a-InGaZnO4, O atom (neighbours Ga at 2.04 Å (which has 5 O), In at 2.08 Å (5 O), In at 2.09 Å (5 O), Zn at 2.26 Å (5 O); 2.48 Å from the defect) at interstitial H (charge -1; as H on metal; nearest metals Zn at 1.6 Å, Ga at 1.8 Å, Ga at 2.7 Å, In at 3.1 Å and Ga at 3.3 Å); LAK ΔSCF on r2SCAN geometries (remark: not checked against measurements; a learned potential made the glass; usually not the lowest form at this charge; without the cell's charged background, about 0.2 eV higher per unit of positive charge); O 1s core-level shift (CLS) from the mean O binding energy in the pristine film -0.41 eV